ordered WS0.5Se1.5 in P3m1 / rev-vdW-DF2 (remark: doubtful: it includes the strain energy of another functional's geometry) / E_f: -0.64 eV/atom
SmFe2Ni3P3 in Cmcm / GGA-PBE / E_f: -0.75 eV/atom
Ga3Al3As2PSb3 in P31c / SCAN (remark: doubtful: it includes the strain energy of another functional's geometry) / E_f: -0.31 eV/atom
Fe3AlH in Pm-3m / PET-OMat-S (machine-learned potential) / E_f: -0.18 eV/atom